Simulation summary

C1 Cs1 N1 S1 (Pnma, No. 62)
functional: PBE+D3(BJ)
directionally averaged hole effective mass (harmonic mean): 4.256 m_e

SnSiGe2O8 (P-1), -0.5% biaxial strain in the (001) plane
functional: PBEsol
directionally averaged hole effective mass (harmonic mean): 1.424 m_e
total energy per atom referenced to zero strain: 0.595 meV/atom
average in-plane stress (tensile positive): -1.920 GPa

H4 Mg3 O5 (P-3m1, No. 164), +2% strain along [1-100], no Poisson relaxation
functional: r2SCAN+D3(BJ)
directionally averaged hole effective mass (harmonic mean): 1.361 m_e
total energy per atom referenced to zero strain: 1.707 meV/atom
σ (uniaxial, tension positive): 4.003 GPa

Al1 La1 O6 Pb1 Ti1 (P4/nmm, No. 129)
functional: PBEsol
remark: doubtful
directionally averaged hole effective mass (harmonic mean): 0.936 m_e

Al1 Ga3 N4 (P3m1, No. 156), biaxial ε∥ = +1%, (0001) plane
functional: LDA
directionally averaged hole effective mass (harmonic mean): 0.514 m_e
total energy per atom referenced to zero strain: 2.964 meV/atom
average in-plane stress (tensile positive): 4.454 GPa

hafnium titanate (I4_1md, No. 109), 15 GPa
functional: revTPSS
directionally averaged hole effective mass (harmonic mean): 1.854 m_e

Na3BiSbCl9 (P3m1)
functional: RPBE
directionally averaged hole effective mass (harmonic mean): 0.695 m_e

potassium hexabromoselenate (Fm-3m, No. 225), uniaxial strain ∥ [111]: +2%
functional: GLLB-SC
remark: doubtful
directionally averaged hole effective mass (harmonic mean): 1.933 m_e